Computed values

r2SCAN-D4//ωB97X-D3(BJ) run on gaseous Cu(acac)2, name: bis(acetylacetonato)copper (remark: not checked against measurements; a ground state's spin is unsure) finished: adiabatic ionisation potential (AIP) = 7.58 eV
transition-state theory on HSE06-D3(BJ)//r2SCAN+rVV10 run on Ge(100)-(2×1), with one H on each dimer atom, etch step (*Ge)2(*GeH)GeF + HF(g) → (*Ge)2GeF2 + *GeH2 (HF breaking the Ge-Ge dimer bond), 1.28 nm² cell (remark: r2SCAN+rVV10 missed its lab check on barriers) finished: log10 reaction rate (s⁻¹ per free site, from gas, 1 Torr, 25 °C) = -14.5, log10 reaction rate (s⁻¹ per free site, from gas, 1 Torr, 250 °C) = -6.8, log10 reaction rate (s⁻¹ per free site, from gas, 1 Torr, 600 °C) = -2.6, log₁₀[k(25 °C)/s⁻¹] for reaction from the adsorbed complex = -11.4, log₁₀[k(250 °C)/s⁻¹] for reaction from the adsorbed complex = -1.0, log₁₀[k(600 °C)/s⁻¹] for reaction from the adsorbed complex = 4.5
HSE06 (relaxed in HSE06) run on oxygen interstitial defect in amorphous In-Ga-Zn oxide of metal composition In:Ga:Zn = 5:1:6, at a site where it rests at charge 0 as a peroxide ion, with O bonded to Zn at 1.97 Å, Zn at 1.99 Å, and O bonded to In at 2.15 Å, In at 2.24 Å (remark: a learned potential made the glass; not checked against measurements, and a related check on crystals missed; one site in one model) finished: U_eff = -0.91 eV
r²SCAN run on low-density a-InGaZnO4 model with ρ = 5.53 g·cm⁻³, O atom (bonded to 1 Ga and 2 Zn; 3.92 Å from the defect) at an O vacancy holding two H (charge 0; as two H on metals; the missing O was bonded to 3 In and 1 Ga; nearest metals Ga at 1.9 Å, In at 2.3 Å, In at 2.4 Å, In at 2.8 Å and In at 3.6 Å) (remark: not checked against measurements; a learned potential made the glass; includes a lasting rearrangement of the glass; with the core hole its sign may differ) finished: ΔE_B(O 1s, initial state) with respect to the pristine-film O average = -0.25 eV, O 1s binding energy shift without final-state effects, relative to the same atom in the absence of the defect = -0.19 eV
r²SCAN run on Co at the Mo/TiN coincidence phase boundary, (110) plane of Mo against the Ti-terminated (111) plane of TiN, one solute atom per 0.98 nm², matched at 14:13 surface cells, rotated by 0.8°, TiN strained by 0.2% and -2.7% (remark: this method missed its lab check; an idealized interface, with no sites tried inside the TiN) finished: Rice-Wang change in work of separation per solute atom, solute on the TiN fracture surface (negative if embrittling) = 0.30 eV, ΔW_sep/A, solute on the TiN fracture surface = 0.05 J/m2
ωB97M-V//ωB97X-D3(BJ) run on gaseous Fe(CO)2(CNMe), name: dicarbonyl(methyl isocyanide)iron (remark: not checked against measurements; a ground state's spin is unsure; spin-contaminated) finished: AEA = 1.01 eV
ωB97X-D3(BJ) run on gaseous RuHCl2, name: dichlorohydridoruthenium finished: ω_harm (mode 1 of 6, numbered by increasing wavenumber) = 90 cm^-1, ω_harm (mode 2 of 6, numbered by increasing wavenumber) = 96 cm^-1, ω_harm (mode 3 of 6, numbered by increasing wavenumber) = 382 cm^-1, ω_harm (mode 4 of 6, numbered by increasing wavenumber) = 435 cm^-1, ω_harm (mode 5 of 6, numbered by increasing wavenumber) = 588 cm^-1, ω_harm (mode 6 of 6, numbered by increasing wavenumber) = 2236 cm^-1
r²SCAN run on amorphous phase of In-Ga-Zn-O with 1:1:4 cation stoichiometry, O atom (bonded to 1 In and 2 Ga; 3.18 Å from the defect) at an O vacancy (charge +2; the missing O was bonded to 1 In, 1 Ga and 1 Zn; nearest metals In at 2.3 Å, Zn at 2.5 Å, Ga at 2.7 Å, In at 3.4 Å and In at 3.5 Å) (remark: not checked against measurements; a learned potential made the glass; without the cell's charged background, about 0.2 eV higher per unit of positive charge; with the core hole its sign may differ) finished: ΔE_B(O 1s, initial state) with respect to the pristine-film O average = 0.30 eV, O 1s binding energy shift without final-state effects, relative to the same atom in the absence of the defect = 0.00 eV
r2SCAN-D4//ωB97X-D3(BJ) run on intermediate of the gas-phase silylation Pt(acac)2 + SiH4 → Pt(SiH3)(acac) + Hacac, singlet, whose only reacting bonds are the old Pt-O and the new Pt-Si; Hacac: acetylacetone (enol), acac: acetylacetonate (remark: not checked against measurements) finished: H(298 K) − ΣH(free reactants, 298 K) = -53.8 kJ mol⁻¹
ωB97M(2)//PBE0-D3(BJ) run on gas-phase reaction Zn(C2H5)(dmap) → Zn(C2H5)(CH3) + CH3N(CH3)CH2CHO, dmap: 1-dimethylamino-2-propoxide (remark: the same calculation in ωB97M-V missed its lab check on main-group barriers) finished: activation enthalpy at 298 K (one step) = 201.2 kJ mol⁻¹
r2SCAN+rVV10 on rescaled PBEsol geometries run on Rh (Fm-3m), step along [011] on the (100) surface, unreconstructed, one layer high, from the vicinal (7 -1 1) surface with terraces 9.3 Å wide (remark: this method missed its lab check) finished: ledge formation energy per edge repeat unit = 215 meV, step line energy = 80.1 meV/Å
B2GP-PLYP-D3(BJ)//ωB97X-D3(BJ) run on splitting of a free VOF molecule into neutral VF and O fragments (remark: not checked against measurements) finished: bond dissociation energy at 0 K = 6.63 eV
HSE06-D3(BJ)//r2SCAN+rVV10 run on OH-terminated α-Al2O3(0001) with a bridging-OH coverage of 15.3 per nm², reaction O-H* + AlBr3 → O-AlBr2* + HBr (first ligand exchange), 1.37 nm² cell (remark: r2SCAN+rVV10 missed its lab check on barriers) finished: activation barrier from the adsorbed state = 1.23 eV, E_TS relative to separated reactants = -2.04 eV, reverse reaction barrier relative to the adsorbed product state = 0.38 eV, overall energy barrier including desorption (largest rise from any state to a later one) = 1.48 eV
HSE06 on r2SCAN+rVV10 geometries run on wurtzite Al0.67Sc0.33N doped with 8.33% Y on the cation sites, (0001) film at +2% biaxial strain, one quasi-random Al28Sc16Y4N48 cell, lowest unconstrained path found for polarization reversal in 48 formula units finished: calculated band-gap energy (at the transition state) = 3.22 eV
rev-vdW-DF2 run on reaction CCCCC* → CCC* + C2* on Al-terminated γ-TiAl(110) (remark: this method missed its lab check; the saddle has no imaginary mode on a rigid slab; the barrier may be too low, as DFT didn't follow the whole path) finished: barrier height from the adsorbed reactant to the transition state = 1.32 eV
ωB97X-D3(BJ) run on intermediate local minimum on the potential energy surface of the gas-phase protolysis RhCl(CO)2 + N2H4 → Rh(NH2NH)(CO)2 + HCl, singlet, whose only reacting bonds are the old H-N and the new Rh-N finished: length of the Rh–Cl bond that is cleaved in the reaction = 3.97 Å, Mayer bond order of the Rh–Cl bond broken in the reaction = 0.04, length of the H–N bond that is cleaved in the reaction = 1.06 Å, Mayer bond order of the H–N bond broken in the reaction = 0.81, d(Rh–N) for the bond formed by the reaction = 2.05 Å, rhodium-nitrogen bond order from Mayer analysis for the bond that the reaction forms = 0.98
ωB97M-V//ωB97X-D3(BJ) run on gaseous GeH3Et, name: ethylgermane finished: carbon 2p content of the orbital vacated by vertical electron removal = 50 %, hydrogen 1s content of the orbital vacated by vertical electron removal = 24 %, germanium 4p content of the orbital vacated by vertical electron removal = 22 %, RMS radius of the orbital vacated by vertical ionization = 1.8 Å
r2SCAN+rVV10 run on bare Ru(0001), reaction [C5H6O2]H* + Ru(dmpd)2 → [C5H6O2]Ru(dmpd)* + Hdmpd (Ru(dmpd)2 = bis(2,4-dimethylpentadienyl)ruthenium) at a full inhibitor layer of acetylacetone (enol) (bound by Hacac → C5H7O2* + ½ H2; 2.5 per nm²), 1.57 nm² cell (remark: not checked against measurements) finished: E_TS relative to the separated reactants = 1.48 eV, E_a from the adsorbed state = 2.33 eV, final-state energy with products adsorbed, relative to reactants at infinite separation = 0.66 eV, ΔE, separated reactants → separated products = 0.38 eV
ωB97M-V//ωB97X-D3(BJ) run on splitting of a free SiH2ClI molecule into neutral SiHClI and H fragments (remark: not checked against measurements) finished: bond dissociation energy at 0 K = 3.80 eV
ωB97M-V//ωB97X-D3(BJ) run on gas-phase dissociative ionization e⁻ + ZrCpH2 → ZrH2⁺ + Cp + 2 e⁻ (remark: not checked against measurements) finished: thermochemical onset at 0 K = 11.58 eV
GGA-PBEsol run on W (Im-3m), Nb on W's site at the ⟨100⟩ edge dislocation, Burgers vector ⟨100⟩, line along ⟨011⟩, glide plane (011), one defect per 8.9 Å of line finished: Nb nearest-neighbour distance at the dislocation core = 2.56 Å, Löwdin atomic charge of Nb at the dislocation core = 0.14 e, distance of the lowest-energy site from the dislocation core centre = 1.7 Å, Voronoi excess volume of its most favourable core site before segregation = 24.5 %
r²SCAN run on amorphous phase of In-Ga-Zn-O with 10:1:1 cation stoichiometry, O atom (bonded to 4 In at 2.09 to 2.46 Å), defect-free, quenched sample 1 (remark: such values missed their lab check; a learned potential made the glass; the sign means little, as η is near 1) finished: ¹⁷O QCC (C_Q) = 2.24 MHz, asymmetry η_Q of the quadrupole coupling tensor = 0.98
RPBE//r2SCAN+rVV10 run on clean Si0.75Ge0.25(001)-2×1, strained to the lattice of Si (−1.0%), reaction GeH4(g) → GeH3* + H* (dissociative adsorption; GeH3 goes to the Ge atom and H to the Si atom) at the two atoms of one dimer (bare Si and bare Ge), 2.36 nm² cell (remark: r2SCAN+rVV10 missed its lab check on barriers; one random arrangement of the alloy; other bonds change too; the product isn't quite the equation's) finished: barrier for the reverse reaction = 1.63 eV
harmonic transition-state theory on r2SCAN+rVV10//rev-vdW-DF2 run on the reaction MoO2Cl2* → MoO2Cl* + Cl* on Mo(110) (remark: the same calculation in rev-vdW-DF2 missed its lab check on barriers; it probably has a faster way to split) finished: log10 of the forward rate coefficient in s⁻¹ at 200 °C = 7.1, log10 of the forward rate coefficient in s⁻¹ at 300 °C = 8.1, log10 of the forward rate coefficient in s⁻¹ at 400 °C = 8.7, log10 of the reverse rate constant in s⁻¹ at 300 °C, per site at unit coverages = 4.4, common logarithm of the reaction probability per molecule striking the surface from the gas at 300 °C = 0.0
transition-state theory on optB88-vdW//r2SCAN+rVV10 run on methyl-terminated amorphous SiO2 with residual OH (2.8 Si-CH3 and 1.4 OH per nm²), a model of SiOCH, reaction O-H* + Si(OH)(OtBu)3 → O-Si(OtBu)3* + H2O (Si(OH)(OtBu)3 = tris(tert-butoxy)(hydroxy)silane), 1.45 nm² cell, gas at 10 Pa (remark: r2SCAN+rVV10 missed its lab check on sticking probabilities; one patch of a glass that a learned potential made; the slab may have a lower form; with estimated vibrations) finished: log10 of the surface reaction rate constant relative to the adsorbed state, k in s⁻¹, T = 250 °C = -3.2
r2SCAN+rVV10 run on polar Pca2₁ Hf0.5Zr0.5O2 containing Fe on 12.5% of cation sites together with compensating O-site vacancies on 3.12% of O sites, stress-free, one quasi-random Hf14Zr14Fe4O62 cell (remark: not checked against measurements) finished: average high-frequency dielectric constant ε_∞ = 5.03
LAK ΔSCF on r2SCAN geometries run on amorphous HfO2 between W(110) electrodes, O atom (bonded to 2 Hf at 1.88 to 2.03 Å with an angle of 114°; 3.6 Å into the amorphous HfO2 from the electrode's outer plane) in a stack (remark: atoms' shifts narrowly missed their lab check; one small model of the interface; the stack has a lower, rebuilt form; the shift's zero is unsure by a few tenths of an eV) finished: O 1s binding energy shift relative to the average in amorphous HfO2 at 3 to 5.5 Å from the metal = -0.21 eV
rev-vdW-DF2 run on the reaction Ru(tmm)(CO)* → Ru(CO)* + tmm* on Ru/Si-terminated CsCl-type RuSi(110), tmm: trimethylenemethane (remark: this method puts whole depositions too far uphill) finished: reaction energy with each species adsorbed separately = 0.93 eV
r2SCAN-D4//ωB97X-D3(BJ) run on the gas-phase dissociative ionization e⁻ + GaHBr → GaH⁺ + Br + 2 e⁻ (remark: not checked against measurements) finished: thermochemical onset at 0 K = 11.00 eV
r2SCAN+rVV10 run on amorphous WO3 slab with a surface OH density of 4.1 per nm², modeling the native oxide on tungsten, reaction O-H* + MoCp2H2 → O-MoH(C5H5)2* + H2 (MoCp2H2 = bis(cyclopentadienyl)dihydridomolybdenum), 1.46 nm² cell (remark: not checked against measurements; one patch of a glass that a learned potential made) finished: ΔE, separated reactants → separated products = -1.11 eV
PBEsol (partly with r2SCAN force constants) + T-matrix and Boltzmann transport run on C (#227), interstitial titanium atom, neutral (remark: the same calculation in r2SCAN missed its lab check; rough, as it's largely extrapolated to long waves; from a small supercell, whose images affect the defect strongly) finished: phonon heat conductivity for 1 × 10²¹ defects per cubic centimeter at room temperature = 170 W/(m·K)
optB88-vdW//PBE0-D3(BJ) run on gas-phase reaction WO2Br2 → WOBr2 + O (remark: not checked against measurements; a ground state's spin is unsure) finished: molar reaction enthalpy at 298 K = 730.7 kJ mol⁻¹